Relaxed structures from a DFT study of the gas-phase protolysis Sc(Me-amd)Cp2 + CH3OH → Sc(CH3O)Cp2 + HMe-amd; HMe-amd: N,N'-dimethylacetamidine, Me-amd: N,N'-dimethylacetamidinate

They can include metastable forms and fragments. Learned potentials proposed many of the starting structures.

The products' complex (15 C, 23 H, 2 N, 1 O and 1 Sc atoms, singlet), relaxed in ωB97X-D3(BJ):
42
pbc="F F F"
Sc 0.617 -0.166 0.837
C -0.466 1.198 -3.621
H -1.217 1.989 -3.791
H -0.632 0.392 -4.355
H 0.523 1.63 -3.823
N -0.463 0.712 -2.258
C -1.464 0.066 -1.639
C -2.732 -0.205 -2.412
H -3.61 0.095 -1.823
H -2.824 -1.285 -2.61
H -2.76 0.324 -3.371
N -1.311 -0.326 -0.404
C -2.401 -1.072 0.21
H -2.08 -1.439 1.192
H -3.299 -0.45 0.37
H -2.699 -1.952 -0.385
C 2.517 -1.514 -0.085
H 3.31 -0.945 -0.569
C 1.351 -2.001 -0.711
H 1.098 -1.894 -1.766
C 0.55 -2.627 0.283
H -0.411 -3.114 0.117
C 1.217 -2.512 1.52
H 0.859 -2.885 2.479
C 2.429 -1.803 1.297
H 3.173 -1.547 2.053
C 1.163 1.357 2.728
H 2.146 1.829 2.72
C 0.849 0.104 3.303
H 1.544 -0.55 3.83
C -0.52 -0.161 3.061
H -1.066 -1.049 3.384
C -1.057 0.947 2.355
H -2.088 1.059 2.022
C -0.021 1.88 2.148
H -0.11 2.82 1.605
C 1.916 2.468 -0.444
H 2.899 2.5 -0.955
H 1.229 3.132 -1.011
H 2.052 2.925 0.555
O 1.428 1.168 -0.372
H 0.362 0.905 -1.665

The reactants' complex (15 C, 23 H, 2 N, 1 O and 1 Sc atoms, singlet), relaxed in ωB97X-D3(BJ):
42
pbc="F F F"
Sc 0.682 0.464 0.765
C -0.08 2.32 -2.042
H -0.788 3.149 -1.857
H -0.233 1.967 -3.077
H 0.935 2.74 -1.989
N -0.196 1.257 -1.072
C -1.273 0.511 -0.945
C -2.538 0.682 -1.743
H -2.457 1.488 -2.482
H -3.379 0.905 -1.069
H -2.768 -0.259 -2.266
N -1.155 -0.444 -0.009
C -2.317 -1.167 0.46
H -1.995 -1.928 1.187
H -3.051 -0.516 0.972
H -2.846 -1.695 -0.354
C 3.105 0.006 0.942
H 3.725 0.684 1.529
C 2.819 0.124 -0.438
H 3.171 0.916 -1.102
C 1.976 -0.953 -0.808
H 1.55 -1.121 -1.797
C 1.74 -1.736 0.346
H 1.114 -2.627 0.401
C 2.429 -1.141 1.432
H 2.445 -1.507 2.46
C -0.238 0.819 3.038
H -0.622 -0.042 3.589
C -0.988 1.655 2.17
H -2.045 1.544 1.93
C -0.118 2.639 1.651
H -0.387 3.421 0.941
C 1.174 2.413 2.192
H 2.069 3.002 1.987
C 1.092 1.298 3.063
H 1.915 0.871 3.634
C -0.335 -3.63 -2.017
H 0.763 -3.656 -1.886
H -0.804 -4.087 -1.124
H -0.589 -4.252 -2.889
O -0.815 -2.323 -2.263
H -0.688 -1.787 -1.461
